Al3Ti (I4/mmm), (213) surface, outer planes as cut: Al/Al/Ti/Al at depths of 0.0/0.4/0.7/1.1 Å, axes: 3.8 × 3.8 × 8.6 Å by RPBE//rev-vdW-DF2 (remark: not checked against measurements) => surface formation energy (at mid-range chemical potentials) 1.48 J m⁻²
isolated system of one neutral iodine atom and one neutral hafnium atom, lowest-energy electronic solution found, vs. two non-interacting atoms by scalar-relativistic Hartree-Fock (remark: not checked against measurements; lacks spin-orbit coupling, which matters here) => interatomic potential at 1.8 Å 13.52 eV, interatomic potential at 2 Å 4.664 eV, interatomic potential at 2.2 Å 0.238 eV, interatomic potential at 2.4 Å -1.825 eV
sapphire (Al2O3), interstitial O next to Cl at the O position, charge +1, atom: Cl with 4 Al at 2.17 to 2.30 Å and 8 O at 2.65 to 2.80 Å, part of the defect by PBEsol ΔSCF on r²SCAN geometries (remark: such values missed their lab check, which had only other elements) => Cl 2p core-level shift with respect to Cl_O in the +1 charge state 0.02 eV
pristine TiN(100), reaction [C4H10O3P]* + Ru(chd)(CO)3 → [C4H10O3P]Ru(chd)(CO)2* + CO (Ru(chd)(CO)3 = tricarbonyl(1,3-cyclohexadiene)ruthenium) at a full inhibitor layer of butylphosphonic acid (bound by BuPO3H2 → PC4H10O3* + ½ H2; 5.6 per nm²), 10 Pa gas pressure, 1.78 nm² cell by transition-state theory on optB88-vdW//r²SCAN+rVV10 (remark: not checked against measurements; from a constrained structure, not a true saddle; its electronic state is in doubt; with estimated vibrations) => Arrhenius activation energy of the reaction from the adsorbed state at 250 °C 8.11 eV, common logarithm of the forward reaction rate coefficient (per second, from the adsorbed state) at 250 °C -66.8
gas-phase reaction InMe2(OAc) → InMe2 + OAc by ωB97M-V//PBE0-D3(BJ) (remark: not checked against measurements) => bond dissociation enthalpy, ΔH_298 454.3 kJ mol⁻¹, ΔrG (298 K, 1 bar) 401 kJ mol⁻¹, ΔrG (500 K, 1 bar) 364 kJ mol⁻¹, ΔrG (700 K, 1 bar) 326 kJ mol⁻¹
incoming F atom adsorbed on Ir(211) with 14.6 F per nm² already on the surface, supercell area of 1.09 nm² by optB88-vdW//rev-vdW-DF2 (remark: the same calculation in rev-vdW-DF2 missed its lab check on clean surfaces; the layer rearranges into a higher form than its reference, and a lower one may exist; the layer has a lower arrangement that the search missed) => energy of adsorption (negative = exothermic) -2.76 eV, change in adsorption energy relative to the clean surface (positive = weaker binding) 1.46 eV
isolated system of one neutral hydrogen atom and one neutral palladium atom, lowest-energy electronic solution found, vs. two non-interacting atoms by scalar-relativistic PBE0 (remark: not checked against measurements) => interatomic potential at 0.6 Å 55.73 eV, interatomic potential at 0.7 Å 30.13 eV, interatomic potential at 0.8 Å 16.15 eV, interatomic potential at 0.9 Å 8.158 eV, interatomic potential at 1 Å 3.470 eV, interatomic potential at 1.1 Å 0.698 eV
SiHClBr⁺ formation from gaseous SiHClBr2⁺ by neutral loss of Br by ωB97M-V//ωB97X-D3(BJ) (remark: not checked against measurements) => ΔE_diss(0 K) 1.15 eV
Al4CoLa (Pmma, No. 51), r2SCAN-relaxed structure, b < c < a by LAK + Boltzmann transport with a constant mean free path (remark: the same calculation in r2SCAN missed its lab check; a component's sign depends on the scattering that is assumed) => ordinary Hall coefficient for B ∥ a and ωcτ ≪ 1 at 295 K (RH < 0 for electrons) -5.66 ×10⁻¹⁰ m³/C, ordinary Hall effect (OHE) coefficient in a weak b-axis magnetic field at 295 K (negative for electrons) 6.97 ×10⁻¹⁰ m³/C, ordinary weak-field Hall coefficient at 295 K with the field along the c axis (negative for electron-like carriers) -3.08 ×10⁻¹⁰ m³/C, direction-averaged initial slope dρ_H/dB of the ordinary Hall resistivity at 295 K (negative if electron-like) -0.592 ×10⁻¹⁰ m³/C
decomposition of surface-bound CHCCHO to surface-bound CHCCO and hydrogen adatom on Cu(111) by rev-vdW-DF2 => carbon-hydrogen distance in the activated complex (bond being broken) 1.75 Å, magnitude of the imaginary frequency at the transition state in the rigid-slab approximation 763 cm-1, q_ads(TS), net Bader charge -0.73 e, ZPVE correction to the forward barrier height -0.18 eV
chlorinated rutile TiO2(110), with 2.6 terminal Cl and 2.6 bridging Cl per nm², surface Ti atom (bonded to 6 O; 2.3 Å below the surface's top heavy atom) by r²SCAN ΔSCF on r²SCAN+rVV10 geometries (remark: its lab check passed, but had no case like this; its calibration, in a metal, may not carry over; less sure for a transition metal in a compound) => Ti 2p3/2 photoelectron peak position on a vacuum-referenced binding-energy scale calibrated with one experimental line 463.89 eV
bare Ru(0001), inhibitor layer of pentanenitrile (bound by BuCN → C5H8N* + ½ H2), 1.57 nm² cell, 0.6 molecules per nm² by r²SCAN+rVV10 => fractional surface coverage by the molecules' van der Waals spheres 0.22, largest gap diameter 9.1 Å, ⟨z_top⟩ of the adsorbed molecules relative to the surface 4.0 Å